With HSE06 hybrid DFT, we obtain for vacancy-ordered double perovskite Cs2TeCl6 (space group Fm-3m, no. 225) a calculated lowest direct band-gap energy E_dir of 3.744 eV.
Calculations on a nanosheet of trigonal HfSSe (space group P3m1, no. 156) (4 ML) with HSE06@PBE yield a calculated lowest direct band-gap energy E_dir of 2.499 eV.
Calculations on LaYO3 (space group P-3m1) with DFT-LDA yield a calculated lowest direct band-gap energy E_dir of 3.792 eV.
Calculations on monoclinic AlSe (space group C2/m, no. 12) with HSE06@PBE yield a calculated lowest direct band-gap energy E_dir of 2.817 eV.